Compound, Symmetry, Case, expt., Theory, Remark, Result
Bi4Si3O12, I-43d, "B substituting for Si, 1 in 6", -, r²SCAN+D3(BJ)-ATM, "doubtful: the moment doesn't fit the electron count, so bands are partly filled on this k-mesh", net spin moment of the cell 0.766 μB; largest spin moment on one atom 0.069 μB
Hf4S3Se4Te, P3m1, -, -, optPBE-vdW, -, density of states within about 0.4 eV of the Fermi level 0.208 states/eV per atom
BaGaAl, P-6m2, "(11-20) surface, 17.7 Å film", -, PBEsol+D3(BJ), -, work function 3.13 eV
monoclinic Hf₂Se₃, C2/c, "(010) facet, 5.6-Å-thick slab", -, DFT (r2SCAN), -, mean distance to the nearest neighbour 2.561 Å; distance between the film's outermost nuclei 3.998 Å; shortest distance between two atoms 2.431 Å
tetragonal calcium titanate, I4/mcm, -, CaTiO3 (perovskite): band gap 3.5 eV (approximate value), DD-r²SCANH, -, calculated band gap 4.27 eV
Pb2RuBiO6, -, "(001) film, about 8 Å thick (on the ordered crystal's own axes)", -, HISS, not the ground state, net moment 0.30 μB/atom
orthorhombic Na₂CdBr₄, Cmmm, "neutral Cd on the Na site (Cd_Na), 28-site supercell", -, hybrid DFT (HSE06), -, calculated widest gap near the Fermi level 3.651 eV; calculated gap between filled and empty levels 0.000 eV
trigonal Cs₂ThI₆, P3̄m1, "(0001) facet, 6.8-Å-thick slab", -, HISS, -, calculated smallest direct gap 4.570 eV